Relaxed structures from a DFT study of Rh(MeCp)(chd) adsorbed on Rh(111) precovered with 10.2 H per nm²

They can include metastable forms and reference structures, such as a clean host or a free molecule. Learned potentials proposed many of the starting structures, and made any amorphous part.

A slab (C12H31Rh101), relaxed in rev-vdW-DF2 with the first 50 atoms held:
144
Lattice="13.4753 0 0 -6.7377 11.67 0 0 0 27.5" pbc="T T F"
Rh 0 1.556 6
Rh 2.695 1.556 6
Rh 5.39 1.556 6
Rh 8.085 1.556 6
Rh 10.78 1.556 6
Rh -1.347 3.89 6
Rh 1.348 3.89 6
Rh 4.043 3.89 6
Rh 6.738 3.89 6
Rh 9.433 3.89 6
Rh -2.695 6.224 6
Rh 0 6.224 6
Rh 2.695 6.224 6
Rh 5.39 6.224 6
Rh 8.085 6.224 6
Rh -4.043 8.558 6
Rh -1.347 8.558 6
Rh 1.348 8.558 6
Rh 4.043 8.558 6
Rh 6.738 8.558 6
Rh -5.39 10.892 6
Rh -2.695 10.892 6
Rh 0 10.892 6
Rh 2.695 10.892 6
Rh 5.39 10.892 6
Rh 1.348 0.778 8.2
Rh 4.043 0.778 8.2
Rh 6.738 0.778 8.2
Rh 9.433 0.778 8.2
Rh 12.128 0.778 8.2
Rh 0 3.112 8.2
Rh 2.695 3.112 8.2
Rh 5.39 3.112 8.2
Rh 8.085 3.112 8.2
Rh 10.78 3.112 8.2
Rh -1.347 5.446 8.2
Rh 1.348 5.446 8.2
Rh 4.043 5.446 8.2
Rh 6.738 5.446 8.2
Rh 9.433 5.446 8.2
Rh -2.695 7.78 8.2
Rh 0 7.78 8.2
Rh 2.695 7.78 8.2
Rh 5.39 7.78 8.2
Rh 8.085 7.78 8.2
Rh -4.043 10.114 8.2
Rh -1.347 10.114 8.2
Rh 1.348 10.114 8.2
Rh 4.043 10.114 8.2
Rh 6.738 10.114 8.2
Rh 2.697 0 10.374
Rh 10.777 0.007 10.375
Rh 1.352 2.336 10.362
Rh 4.038 2.334 10.367
Rh 6.737 2.331 10.354
Rh 9.438 2.338 10.368
Rh 12.127 2.331 10.351
Rh -0.008 4.666 10.371
Rh 2.694 4.673 10.369
Rh 5.382 4.672 10.363
Rh 8.092 4.664 10.38
Rh 10.775 4.673 10.351
Rh -1.345 7.008 10.363
Rh 1.351 7.005 10.373
Rh 4.04 7.003 10.379
Rh 6.733 7.001 10.369
Rh 9.428 7.007 10.36
Rh -5.389 9.335 10.367
Rh -2.695 9.339 10.376
Rh -0.001 9.336 10.376
Rh 2.693 9.332 10.372
Rh 5.387 9.331 10.362
Rh -6.737 11.667 10.353
Rh -1.349 11.666 10.373
Rh 1.347 11.667 10.364
Rh -0.033 1.56 12.523
Rh 8.093 1.582 12.529
Rh -1.354 3.893 12.519
Rh 6.73 3.87 12.531
Rh -2.706 6.2 12.521
Rh 5.406 10.913 12.536
Rh 2.679 1.572 12.608
Rh 5.391 1.6 12.571
Rh 10.77 1.556 12.58
Rh 1.303 3.88 12.573
Rh 4.056 3.881 12.573
Rh 9.42 3.907 12.601
Rh -0.037 6.2 12.575
Rh 2.683 6.22 12.612
Rh 5.389 6.211 12.613
Rh 8.101 6.208 12.572
Rh -1.359 8.545 12.604
Rh -4.065 8.553 12.605
Rh 1.343 8.561 12.605
Rh 4.05 8.575 12.609
Rh 6.727 8.589 12.571
Rh -5.44 10.89 12.575
Rh -2.706 10.9 12.602
Rh 0.004 10.908 12.61
Rh 2.697 10.93 12.567
H 6.74 0.816 13.547
H 1.287 0.788 13.552
H 4.043 0.809 13.563
H 2.676 3.112 13.562
H 1.288 5.42 13.57
H 4.048 5.431 13.579
H 6.767 5.418 13.553
H -2.709 7.743 13.557
H -0.02 7.762 13.567
H 2.693 7.785 13.576
H 5.392 7.798 13.571
H 8.074 7.778 13.563
H -4.078 10.12 13.56
H -1.358 10.117 13.569
H 1.356 10.146 13.57
H 4.059 10.171 13.555
C 10.958 3.26 14.735
H -1.55 3.792 14.672
C 10.791 1.812 14.848
H 11.614 1.102 14.962
H 6.683 3.162 14.989
C 9.662 3.886 14.958
H 9.508 4.956 15.102
C 9.45 1.612 15.391
C 8.758 2.861 15.442
H 9.012 0.641 15.617
C 7.349 3.081 15.873
H 7.247 4.016 16.442
H 6.984 2.241 16.481
Rh 10.524 2.806 16.884
H -0.582 4.246 17.542
H 0.154 1.881 17.684
C -1.215 3.489 18.015
H 12.156 0.215 18.326
C -0.508 2.238 18.487
C 10.537 1.581 18.639
C 11.048 3.938 18.604
H -2.705 4.992 18.65
H 9.78 0.792 18.686
C 11.962 1.14 18.889
C 10.105 2.909 18.942
H 0.154 2.496 19.334
H 9.098 3.15 19.287
H 12.072 0.875 19.957

A slab (C12H31Rh101), relaxed in rev-vdW-DF2 with the first 50 atoms held:
144
Lattice="13.4753 0 0 -6.7377 11.67 0 0 0 27.5" pbc="T T F"
Rh 0 1.556 6
Rh 2.695 1.556 6
Rh 5.39 1.556 6
Rh 8.085 1.556 6
Rh 10.78 1.556 6
Rh -1.347 3.89 6
Rh 1.348 3.89 6
Rh 4.043 3.89 6
Rh 6.738 3.89 6
Rh 9.433 3.89 6
Rh -2.695 6.224 6
Rh 0 6.224 6
Rh 2.695 6.224 6
Rh 5.39 6.224 6
Rh 8.085 6.224 6
Rh -4.043 8.558 6
Rh -1.347 8.558 6
Rh 1.348 8.558 6
Rh 4.043 8.558 6
Rh 6.738 8.558 6
Rh -5.39 10.892 6
Rh -2.695 10.892 6
Rh 0 10.892 6
Rh 2.695 10.892 6
Rh 5.39 10.892 6
Rh 1.348 0.778 8.2
Rh 4.043 0.778 8.2
Rh 6.738 0.778 8.2
Rh 9.433 0.778 8.2
Rh 12.128 0.778 8.2
Rh 0 3.112 8.2
Rh 2.695 3.112 8.2
Rh 5.39 3.112 8.2
Rh 8.085 3.112 8.2
Rh 10.78 3.112 8.2
Rh -1.347 5.446 8.2
Rh 1.348 5.446 8.2
Rh 4.043 5.446 8.2
Rh 6.738 5.446 8.2
Rh 9.433 5.446 8.2
Rh -2.695 7.78 8.2
Rh 0 7.78 8.2
Rh 2.695 7.78 8.2
Rh 5.39 7.78 8.2
Rh 8.085 7.78 8.2
Rh -4.043 10.114 8.2
Rh -1.347 10.114 8.2
Rh 1.348 10.114 8.2
Rh 4.043 10.114 8.2
Rh 6.738 10.114 8.2
Rh 0.001 0.001 10.357
Rh 2.697 0.001 10.376
Rh 10.779 0.006 10.375
Rh 1.349 2.335 10.369
Rh 4.037 2.334 10.369
Rh 6.737 2.331 10.358
Rh 9.439 2.336 10.366
Rh 12.125 2.331 10.373
Rh -2.695 4.671 10.357
Rh -0.001 4.667 10.364
Rh 2.694 4.669 10.363
Rh 5.382 4.671 10.362
Rh 8.085 4.669 10.364
Rh -4.045 7.006 10.367
Rh -1.347 7.006 10.363
Rh 1.348 7.003 10.362
Rh 4.044 7.002 10.369
Rh 6.734 7.002 10.372
Rh -5.389 9.335 10.369
Rh -2.696 9.339 10.374
Rh -0.003 9.337 10.366
Rh 2.695 9.335 10.364
Rh 5.389 9.333 10.362
Rh -1.35 11.668 10.374
Rh 1.346 11.667 10.362
Rh 8.095 1.585 12.535
Rh -1.367 3.889 12.55
Rh 6.734 3.874 12.535
Rh 9.416 3.895 12.543
Rh 5.402 10.91 12.54
Rh -0.041 1.535 12.563
Rh 2.693 1.566 12.613
Rh 5.394 1.6 12.567
Rh 10.743 1.565 12.612
Rh 1.341 3.913 12.571
Rh 4.047 3.891 12.572
Rh -2.715 6.211 12.563
Rh 0.008 6.238 12.575
Rh 2.672 6.235 12.576
Rh 5.375 6.221 12.614
Rh 8.101 6.195 12.575
Rh -1.34 8.55 12.568
Rh 1.345 8.544 12.57
Rh -4.063 8.553 12.605
Rh 4.036 8.565 12.57
Rh 6.723 8.586 12.578
Rh -5.437 10.885 12.572
Rh -2.702 10.896 12.61
Rh 0.005 10.887 12.605
Rh 2.697 10.907 12.559
H 6.735 0.804 13.528
H -0.007 3.102 13.524
H -1.365 5.46 13.541
H 4.046 10.146 13.546
H 1.297 0.763 13.558
H 4.048 0.804 13.569
H 2.693 3.131 13.567
H 4.038 5.444 13.577
H 6.761 5.41 13.556
H 1.344 7.004 13.602
H -2.701 7.758 13.553
H 5.368 7.793 13.567
H 8.075 7.774 13.559
H -4.078 10.118 13.563
H -1.344 10.103 13.571
H 1.359 10.125 13.566
C 10.562 1.645 14.918
H 11.361 0.896 14.961
H 6.511 3.102 15.059
H -1.756 3.592 15.078
C 10.769 3.069 15.166
C 9.182 1.387 15.33
H 8.713 0.405 15.357
C 9.507 3.669 15.465
C 8.527 2.629 15.612
H 9.333 4.731 15.634
C 7.09 2.821 15.962
H 6.647 1.896 16.355
H 6.961 3.628 16.698
Rh 10.199 2.197 17.102
H -0.265 0.961 17.899
H 4.881 10.964 18.101
H -0.899 3.347 18.15
C 11.881 2.55 18.432
H 2.512 11.581 18.463
C 10.042 0.654 18.602
C 12.503 1.199 18.707
C 11.431 0.097 18.829
C 10.654 2.949 19.032
C 9.652 1.922 19.124
H 10.42 3.987 19.271
H 8.635 2.15 19.446
H -0.367 1.263 19.631
H 4.73 11.289 19.826

A slab (C12H31Rh101), relaxed in rev-vdW-DF2 with the first 50 atoms held:
144
Lattice="13.4753 0 0 -6.7377 11.67 0 0 0 27.5" pbc="T T F"
Rh 0 1.556 6
Rh 2.695 1.556 6
Rh 5.39 1.556 6
Rh 8.085 1.556 6
Rh 10.78 1.556 6
Rh -1.347 3.89 6
Rh 1.348 3.89 6
Rh 4.043 3.89 6
Rh 6.738 3.89 6
Rh 9.433 3.89 6
Rh -2.695 6.224 6
Rh 0 6.224 6
Rh 2.695 6.224 6
Rh 5.39 6.224 6
Rh 8.085 6.224 6
Rh -4.043 8.558 6
Rh -1.347 8.558 6
Rh 1.348 8.558 6
Rh 4.043 8.558 6
Rh 6.738 8.558 6
Rh -5.39 10.892 6
Rh -2.695 10.892 6
Rh 0 10.892 6
Rh 2.695 10.892 6
Rh 5.39 10.892 6
Rh 1.348 0.778 8.2
Rh 4.043 0.778 8.2
Rh 6.738 0.778 8.2
Rh 9.433 0.778 8.2
Rh 12.128 0.778 8.2
Rh 0 3.112 8.2
Rh 2.695 3.112 8.2
Rh 5.39 3.112 8.2
Rh 8.085 3.112 8.2
Rh 10.78 3.112 8.2
Rh -1.347 5.446 8.2
Rh 1.348 5.446 8.2
Rh 4.043 5.446 8.2
Rh 6.738 5.446 8.2
Rh 9.433 5.446 8.2
Rh -2.695 7.78 8.2
Rh 0 7.78 8.2
Rh 2.695 7.78 8.2
Rh 5.39 7.78 8.2
Rh 8.085 7.78 8.2
Rh -4.043 10.114 8.2
Rh -1.347 10.114 8.2
Rh 1.348 10.114 8.2
Rh 4.043 10.114 8.2
Rh 6.738 10.114 8.2
Rh 10.778 4.664 10.341
Rh 0 -0.001 10.38
Rh 2.688 0.005 10.371
Rh 5.389 0.002 10.366
Rh 8.085 0 10.363
Rh 1.348 2.327 10.373
Rh 4.041 2.335 10.376
Rh 6.735 2.336 10.375
Rh 9.431 2.33 10.362
Rh 12.129 2.325 10.364
Rh 0.003 4.668 10.358
Rh 2.697 4.663 10.365
Rh 5.39 4.668 10.377
Rh 8.078 4.669 10.366
Rh -1.348 7.011 10.358
Rh 1.353 7.009 10.357
Rh 4.048 7.004 10.364
Rh 6.732 7.005 10.373
Rh 9.424 7.007 10.354
Rh -2.699 9.341 10.367
Rh 0.003 9.332 10.366
Rh 2.696 9.337 10.373
Rh 5.394 9.339 10.373
Rh 8.079 9.341 10.373
Rh 4.048 11.667 10.369
Rh -1.38 3.926 12.534
Rh 9.473 3.918 12.538
Rh -2.695 6.216 12.501
Rh -0.007 6.227 12.511
Rh 2.657 6.239 12.53
Rh -0.008 10.869 12.531
Rh 5.385 1.547 12.602
Rh -0.021 1.58 12.611
Rh 2.685 1.561 12.607
Rh 8.098 1.557 12.601
Rh 10.774 1.593 12.571
Rh 1.323 3.937 12.577
Rh 4.022 3.902 12.607
Rh 6.751 3.904 12.6
Rh 5.373 6.237 12.61
Rh 8.123 6.217 12.571
Rh -4.009 8.532 12.565
Rh -1.356 8.55 12.567
Rh 1.327 8.539 12.586
Rh 4.007 8.549 12.564
Rh 6.738 8.558 12.611
Rh -5.391 10.893 12.61
Rh -2.678 10.87 12.564
Rh 2.668 10.876 12.561
Rh 5.378 10.896 12.616
H 6.738 0.772 13.548
H 8.119 3.132 13.549
H 1.337 0.788 13.58
H 4.051 0.759 13.568
H 9.421 0.778 13.559
H 12.106 0.811 13.576
H 2.666 3.139 13.569
H 5.39 3.117 13.56
H -0.037 3.179 13.557
H 4 5.47 13.565
H 6.756 5.454 13.561
H 5.359 7.785 13.574
H 8.133 7.758 13.563
H -4.002 10.083 13.556
H 3.986 10.093 13.564
H 6.733 10.117 13.587
H -2.416 5.923 14.813
C 1.204 8.307 14.895
H 0.338 10.409 14.926
H 2.277 8.489 14.984
C 0.172 9.331 14.991
C -1.101 8.681 15.167
C 0.548 7.056 15.271
H -2.054 9.189 15.305
H 1.047 6.093 15.371
C -0.861 7.282 15.417
C -1.899 6.264 15.74
H -1.456 5.369 16.2
H -2.674 6.676 16.403
Rh 0.341 8.408 16.995
H 3.022 10.167 17.952
H 0.698 11.034 18.027
H 3.451 7.911 18.242
C 0.924 10.012 18.344
H 1.553 6.344 18.473
C 1.395 7.421 18.587
C 2.364 9.745 18.727
C 2.631 8.236 18.9
C -0.15 9.251 18.881
C 0.098 7.841 19.012
H -1.148 9.664 19.037
H -0.696 7.148 19.293
H 2.597 10.296 19.657
H 2.959 8.01 19.931

A slab (C12H31Rh101), relaxed in rev-vdW-DF2 with the first 50 atoms held:
144
Lattice="13.4753 0 0 -6.7377 11.67 0 0 0 27.5" pbc="T T F"
Rh 0 1.556 6
Rh 2.695 1.556 6
Rh 5.39 1.556 6
Rh 8.085 1.556 6
Rh 10.78 1.556 6
Rh -1.347 3.89 6
Rh 1.348 3.89 6
Rh 4.043 3.89 6
Rh 6.738 3.89 6
Rh 9.433 3.89 6
Rh -2.695 6.224 6
Rh 0 6.224 6
Rh 2.695 6.224 6
Rh 5.39 6.224 6
Rh 8.085 6.224 6
Rh -4.043 8.558 6
Rh -1.347 8.558 6
Rh 1.348 8.558 6
Rh 4.043 8.558 6
Rh 6.738 8.558 6
Rh -5.39 10.892 6
Rh -2.695 10.892 6
Rh 0 10.892 6
Rh 2.695 10.892 6
Rh 5.39 10.892 6
Rh 1.348 0.778 8.2
Rh 4.043 0.778 8.2
Rh 6.738 0.778 8.2
Rh 9.433 0.778 8.2
Rh 12.128 0.778 8.2
Rh 0 3.112 8.2
Rh 2.695 3.112 8.2
Rh 5.39 3.112 8.2
Rh 8.085 3.112 8.2
Rh 10.78 3.112 8.2
Rh -1.347 5.446 8.2
Rh 1.348 5.446 8.2
Rh 4.043 5.446 8.2
Rh 6.738 5.446 8.2
Rh 9.433 5.446 8.2
Rh -2.695 7.78 8.2
Rh 0 7.78 8.2
Rh 2.695 7.78 8.2
Rh 5.39 7.78 8.2
Rh 8.085 7.78 8.2
Rh -4.043 10.114 8.2
Rh -1.347 10.114 8.2
Rh 1.348 10.114 8.2
Rh 4.043 10.114 8.2
Rh 6.738 10.114 8.2
Rh 2.696 -0.001 10.368
Rh 10.777 0.005 10.375
Rh 13.472 0.001 10.356
Rh 1.35 2.337 10.36
Rh 4.041 2.336 10.363
Rh 6.737 2.331 10.352
Rh 9.435 2.341 10.369
Rh 12.124 2.335 10.368
Rh -0.002 4.669 10.364
Rh 2.693 4.671 10.362
Rh 5.384 4.672 10.359
Rh 8.091 4.666 10.378
Rh 10.775 4.669 10.372
Rh -4.044 7.005 10.366
Rh -1.349 7.005 10.364
Rh 1.347 7.004 10.363
Rh 4.043 7.003 10.367
Rh 6.735 7 10.37
Rh -2.696 9.337 10.373
Rh -0.003 9.336 10.367
Rh 2.693 9.334 10.365
Rh 5.388 9.332 10.362
Rh 8.085 9.333 10.367
Rh -1.349 11.666 10.373
Rh 1.346 11.668 10.364
Rh 8.095 1.573 12.531
Rh 6.724 3.873 12.524
Rh -5.424 10.911 12.542
Rh 0.017 1.539 12.559
Rh 2.676 1.553 12.573
Rh 5.391 1.599 12.567
Rh 10.728 1.57 12.59
Rh -1.359 3.894 12.552
Rh 1.342 3.899 12.566
Rh 4.047 3.888 12.572
Rh 9.413 3.883 12.62
Rh -2.713 6.215 12.562
Rh 0.008 6.237 12.576
Rh 2.672 6.233 12.573
Rh 5.371 6.223 12.609
Rh 8.101 6.204 12.567
Rh 1.343 8.544 12.574
Rh -4.064 8.556 12.611
Rh -1.341 8.551 12.567
Rh 4.034 8.565 12.566
Rh 6.728 8.588 12.576
Rh -2.715 10.903 12.61
Rh 0.002 10.887 12.608
Rh 2.688 10.904 12.572
Rh 5.412 10.888 12.566
H 12.213 0.74 13.527
H 6.731 0.806 13.534
H 0.013 3.096 13.533
H 6.758 5.438 13.533
H -1.366 5.452 13.549
H 4.035 0.802 13.559
H 2.686 3.118 13.553
H 4.038 5.44 13.576
H 1.341 7.002 13.601
H -2.702 7.764 13.556
H 5.368 7.798 13.562
H 8.079 7.774 13.564
H -4.082 10.136 13.564
H -1.349 10.104 13.565
H 1.356 10.127 13.576
H 4.043 10.137 13.55
H 6.294 3.274 14.84
H -1.855 3.408 14.98
C 10.611 3.021 15.11
C 9.393 3.813 15.084
H 9.359 4.903 15.122
C 10.258 1.647 15.337
H 10.938 0.802 15.398
C 8.315 2.949 15.515
C 8.85 1.625 15.642
C 6.901 3.346 15.77
H 8.271 0.735 15.88
H 6.829 4.385 16.122
H 6.431 2.677 16.505
Rh 9.85 2.837 17.185
H -1.157 3.933 18.082
C 11.498 3.35 18.512
H -0.858 1.53 18.619
H 10.226 5.146 18.762
C 10.314 4.062 18.856
H 8.517 1.192 19.019
C 9.4 1.839 19.023
H 10.785 0.208 19.117
C 9.167 3.247 19.136
C 11.898 2.085 19.239
H 8.179 3.683 19.296
C 10.669 1.21 19.556
H -1.038 2.357 20.166
H 10.565 1.055 20.647

A slab (C12H31Rh101), relaxed in rev-vdW-DF2 with the first 50 atoms held:
144
Lattice="13.4753 0 0 -6.7377 11.67 0 0 0 27.5" pbc="T T F"
Rh 0 1.556 6
Rh 2.695 1.556 6
Rh 5.39 1.556 6
Rh 8.085 1.556 6
Rh 10.78 1.556 6
Rh -1.347 3.89 6
Rh 1.348 3.89 6
Rh 4.043 3.89 6
Rh 6.738 3.89 6
Rh 9.433 3.89 6
Rh -2.695 6.224 6
Rh 0 6.224 6
Rh 2.695 6.224 6
Rh 5.39 6.224 6
Rh 8.085 6.224 6
Rh -4.043 8.558 6
Rh -1.347 8.558 6
Rh 1.348 8.558 6
Rh 4.043 8.558 6
Rh 6.738 8.558 6
Rh -5.39 10.892 6
Rh -2.695 10.892 6
Rh 0 10.892 6
Rh 2.695 10.892 6
Rh 5.39 10.892 6
Rh 1.348 0.778 8.2
Rh 4.043 0.778 8.2
Rh 6.738 0.778 8.2
Rh 9.433 0.778 8.2
Rh 12.128 0.778 8.2
Rh 0 3.112 8.2
Rh 2.695 3.112 8.2
Rh 5.39 3.112 8.2
Rh 8.085 3.112 8.2
Rh 10.78 3.112 8.2
Rh -1.347 5.446 8.2
Rh 1.348 5.446 8.2
Rh 4.043 5.446 8.2
Rh 6.738 5.446 8.2
Rh 9.433 5.446 8.2
Rh -2.695 7.78 8.2
Rh 0 7.78 8.2
Rh 2.695 7.78 8.2
Rh 5.39 7.78 8.2
Rh 8.085 7.78 8.2
Rh -4.043 10.114 8.2
Rh -1.347 10.114 8.2
Rh 1.348 10.114 8.2
Rh 4.043 10.114 8.2
Rh 6.738 10.114 8.2
Rh 5.396 0 10.364
Rh 10.78 0 10.365
Rh 13.468 0.002 10.352
Rh 1.342 2.336 10.359
Rh 4.044 2.334 10.364
Rh 6.741 2.335 10.365
Rh 9.432 2.332 10.365
Rh 12.123 2.335 10.363
Rh -2.695 4.67 10.358
Rh -0.002 4.671 10.366
Rh 2.692 4.668 10.353
Rh 5.391 4.67 10.366
Rh 8.085 4.671 10.363
Rh -1.348 7.002 10.366
Rh 1.344 7.001 10.361
Rh 4.042 7.004 10.366
Rh 6.737 7.002 10.371
Rh 9.431 7.002 10.366
Rh -2.694 9.332 10.363
Rh 0.001 9.34 10.384
Rh 2.692 9.337 10.374
Rh 5.385 9.336 10.367
Rh 8.083 9.333 10.365
Rh -4.04 11.669 10.36
Rh 1.341 11.664 10.388
Rh 2.679 1.537 12.545
Rh 5.371 1.534 12.549
Rh 9.453 3.908 12.546
Rh 2.687 6.189 12.54
Rh -5.415 10.924 12.537
Rh -2.692 10.925 12.546
Rh 0.014 1.544 12.566
Rh 8.074 1.565 12.569
Rh 10.774 1.591 12.582
Rh -1.378 3.886 12.568
Rh 1.348 3.915 12.572
Rh 4.021 3.913 12.571
Rh 6.731 3.897 12.595
Rh -2.728 6.201 12.576
Rh 0.015 6.211 12.58
Rh 5.359 6.214 12.578
Rh 8.098 6.213 12.576
Rh 1.333 8.539 12.592
Rh -4.054 8.564 12.596
Rh -1.363 8.573 12.565
Rh 4.048 8.551 12.601
Rh 6.735 8.588 12.577
Rh 2.693 10.906 12.59
Rh 5.424 10.89 12.569
Rh -0.07 10.919 12.659
H -0.004 3.111 13.536
H 2.689 3.119 13.548
H 5.377 3.149 13.526
H 8.084 3.123 13.55
H -4.086 10.138 13.517
H 1.422 10.088 13.508
H 9.416 0.787 13.564
H 12.15 0.79 13.553
H -1.361 5.423 13.555
H 6.723 5.437 13.562
H -2.713 7.792 13.555
H -0.008 7.793 13.568
H 2.691 7.753 13.551
H 5.381 7.789 13.567
H 8.09 7.794 13.562
H 4.058 10.112 13.552
H 2.273 0.881 15.058
H 0.221 10.118 15.13
C -0.51 10.925 15.104
H 7.493 1.12 15.324
C 6.515 0.65 15.396
H -2.444 9.788 15.407
C -1.917 10.74 15.43
C 4.232 0.34 15.736
C 5.284 1.313 15.69
H 5.167 2.378 15.879
C 2.791 0.612 16.002
H -4.456 11.394 16.404
H 2.661 1.452 16.699
Rh -0.931 11.43 17.278
H 2.017 10.114 18.217
H 0.396 8.467 18.274
H 8.133 0.832 18.494
H -1.983 9.109 18.504
C 7.412 0.037 18.708
C -1.192 9.836 18.714
C 0.173 9.252 19.011
C 1.265 10.341 18.987
C 6.158 0.436 19.254
C -1.596 11.091 19.256
H 5.926 1.469 19.519
H -2.628 11.323 19.528
H 1.812 10.371 19.948
H 0.142 8.748 19.995
